* Sc₂Hf₂BiSb in I4mm: r²SCAN colour parameter L* 69, a* 9, yellowness (b*) 1, chroma C* 9
* CaNi₃Si₂ in C2/m: r²SCAN colour parameter L* 80, a* 1, yellowness (b*) 8, chroma C* 8
* Sc2PtCu2AuAl2 in P-4m2: r²SCAN colour parameter L* 76, a* 6, yellowness (b*) 17, chroma C* 18
* YNi3Be2 in P6/mmm: r²SCAN colour parameter L* 84, a* 1, yellowness (b*) 18, chroma C* 18